formula; case; functional; remark; result
In2O3 with an amorphous structure; "In atom (bonded to 5 O; 2.84 Å from the defect) at interstitial H (charge -1; as a hydroxyl; nearest metals In at 2.5 Å, In at 2.7 Å, In at 2.8 Å, In at 2.9 Å and In at 2.9 Å)"; DFT (r2SCAN); "not checked against measurements; a learned potential made the glass; it may ionize in a larger cell; metals trap two of the electrons, and in HSE06 such forms are almost never as stable as charge +1; includes a lasting rearrangement of the glass; without the cell's charged background, about 0.2 eV higher per unit of positive charge; with the core hole its sign may differ"; "initial-state contribution to the In 1s binding energy shift from the average over In atoms in the defect-free film 0.39 eV; In 1s binding energy shift without final-state effects, relative to the same atom in the absence of the defect 0.13 eV"
amorphous InGaO_x (In/Ga = 1/1); "In atom (bonded to 5 O; 2.95 Å from the defect) at interstitial H (charge +1; as a hydroxyl; nearest metals Ga at 2.4 Å, In at 2.6 Å, In at 2.6 Å, In at 2.7 Å and In at 2.9 Å)"; DFT (r2SCAN); "not checked against measurements; a learned potential made the glass; without the cell's charged background, about 0.2 eV higher per unit of positive charge; with the core hole its sign may differ"; "initial-state contribution to the In 1s binding energy shift from the average over In atoms in the defect-free film 0.01 eV; In 1s binding energy shift without final-state effects, relative to the same atom in the absence of the defect 0.15 eV"
amorphous InGaO_x (In/Ga = 2/1); "In atom (bonded to 6 O; 3.67 Å from the defect) (the higher in shift of 2 such) at an O vacancy (charge 0; the missing O was bonded to 2 In and 1 Ga; nearest metals In at 1.6 Å, Ga at 1.7 Å, In at 2.6 Å, In at 3.3 Å and In at 3.6 Å)"; DFT (r2SCAN); "not checked against measurements; a learned potential made the glass; with the core hole its sign may differ"; "initial-state contribution to the In 1s binding energy shift from the average over In atoms in the defect-free film -0.10 eV; In 1s binding energy shift without final-state effects, relative to the same atom in the absence of the defect 0.00 eV"
a-InGaZnO (In:Ga:Zn = 3:1:1); "In atom (bonded to 5 O; 3.99 Å from the defect) at an O vacancy (charge 0; the missing O was bonded to 2 In, 1 Ga and 1 Zn; nearest metals Ga at 1.4 Å, In at 2.0 Å, In at 2.2 Å, Zn at 2.6 Å and Ga at 3.2 Å)"; DFT (r2SCAN); "not checked against measurements; a learned potential made the glass; it may ionize in a larger cell; with the core hole its sign may differ"; "initial-state contribution to the In 1s binding energy shift from the average over In atoms in the defect-free film -0.29 eV; In 1s binding energy shift without final-state effects, relative to the same atom in the absence of the defect -0.18 eV"
amorphous InZnO_x (In/Zn = 2/1); "In atom (neighbours O at 2.07, 2.07, 2.08, 2.13 and 2.23 Å; nearest metal Zn at 3.25 Å; 2.8 Å from the defect) at interstitial H (charge +1; as a hydroxyl; nearest metals Zn at 2.3 Å, In at 2.6 Å, In at 2.7 Å, In at 2.8 Å and In at 3.0 Å)"; DFT (r2SCAN); "not checked against measurements; a learned potential made the glass; without the cell's charged background, about 0.2 eV higher per unit of positive charge; with the core hole its sign may differ"; "initial-state contribution to the In 1s binding energy shift from the average over In atoms in the defect-free film -0.18 eV; In 1s binding energy shift without final-state effects, relative to the same atom in the absence of the defect 0.39 eV"
amorphous InGaZnO4 generated with a cooling rate of 3 K/ps; "In atom (bonded to 6 O; to 5 O without the defect; 2.85 Å from the defect) at interstitial H (charge -1; as a hydroxyl; nearest metals Ga at 2.4 Å, Zn at 2.4 Å, In at 2.5 Å, In at 2.8 Å and Ga at 3.3 Å)"; DFT (r2SCAN); "not checked against measurements; a learned potential made the glass; it may ionize in a larger cell; metals trap two of the electrons, and in HSE06 such forms are almost never as stable as charge +1; includes a lasting rearrangement of the glass; without the cell's charged background, about 0.2 eV higher per unit of positive charge; with the core hole its sign may differ"; "initial-state contribution to the In 1s binding energy shift from the average over In atoms in the defect-free film 0.21 eV; In 1s binding energy shift without final-state effects, relative to the same atom in the absence of the defect 0.00 eV"
amorphous InZnO_x (In/Zn = 5/1); "In atom (bonded to 5 O; 3.84 Å from the defect) at an O vacancy holding one H (charge +1; as H on metal; the missing O was bonded to 1 In and 2 Zn; nearest metals Zn at 1.8 Å, Zn at 1.9 Å, In at 2.0 Å, In at 3.2 Å and In at 3.7 Å)"; DFT (r2SCAN); "not checked against measurements; a learned potential made the glass; without the cell's charged background, about 0.2 eV higher per unit of positive charge; with the core hole its sign may differ"; "initial-state contribution to the In 1s binding energy shift from the average over In atoms in the defect-free film 0.18 eV; In 1s binding energy shift without final-state effects, relative to the same atom in the absence of the defect 0.15 eV"
amorphous InZnO_x (In/Zn = 1/1); "In atom (neighbours O at 2.12, 2.15, 2.15, 2.17 and 2.19 Å; nearest metal Zn at 3.26 Å), quenched, defect-free, sample ID 7"; DFT (r2SCAN); "not checked against measurements; a learned potential made the glass"; initial-state contribution to the In 1s binding energy shift from the average over In atoms in the defect-free film -0.14 eV
a-InGaZnO (In:Ga:Zn = 3:2:1); "In atom (bonded to 5 O; 3.67 Å from the defect) at an O vacancy holding one H (charge -1; as H on metal; the missing O was bonded to 4 In; nearest metals In at 1.9 Å, In at 2.1 Å, In at 2.4 Å, In at 2.9 Å and Ga at 3.5 Å)"; DFT (r2SCAN); "not checked against measurements; a learned potential made the glass; it may ionize in a larger cell; metals trap two of the electrons, and in HSE06 such forms are almost never as stable as charge +1; without the cell's charged background, about 0.2 eV higher per unit of positive charge; with the core hole its sign may differ"; "initial-state contribution to the In 1s binding energy shift from the average over In atoms in the defect-free film -0.12 eV; In 1s binding energy shift without final-state effects, relative to the same atom in the absence of the defect 0.12 eV"